compound & space group & method & bulk modulus [GPa] \\
\hline
PbTiO2Te & P4/mmm, No. 123 & DFT (PBE) & 86 \\